DFT results

Task: estimate the PET-OMat-S (machine-learned potential) result for Na2Bi2S3Se [Imm2].
Answer: lowest optical-branch frequency at the BZ center (negative for an imaginary mode) -112.6 cm^-1

Task: estimate the PBE result for tetragonal VHfCN [P4/mmm, #123] (under biaxial strain of +2% in the (001) plane, other dimensions fixed) (remark: doubtful).
Answer: spin polarization near EF 29.70 %, maximum site-projected spin moment 0.478 Bohr magnetons and energy relative to the unstrained structure 15.21 meV per atom

Q: What does PET-OMat-S (machine-learned potential) give for monoclinic Au3Pd3Sn2 [Pm, #6] (remark: without LO-TO splitting)?
A: The ω_max(Γ) is 179 cm^-1.

Q: What does LDA give for PtZn3SiS2 [R-3m] (remark: doubtful: it includes the strain energy of another functional's geometry)?
A: The heat of formation is 0.07 eV atom⁻¹.

Task: estimate the PBEsol result for monoclinic ordered W0.25Mo0.75O3 [Pm, #6] (-1.2% [100] uniaxial strain).
Answer: hole effective mass (harmonic mean over directions) 1.695 m0

Task: estimate the PBE result for rhombohedral graphite (carbon) [R-3m, #166] (R-3m starting geometry (form 2)) (remark: doubtful: it includes the strain energy of another functional's geometry).
Answer: relative total energy (P63/mmc phase taken as zero) -0.17 meV per atom

Task: estimate the PBE result for monoclinic ordered Cd0.5Zn0.5Se0.5Te0.5 [Pm, #6] ((001) plane strained biaxially by -2%).
Answer: average volume per atom 28.9 A^3/atom

Task: estimate the MACE-MPA-0 (machine-learned potential) result for orthorhombic Li2NiAs2 [Cmcm, #63].
Answer: bulk modulus K 34 GPa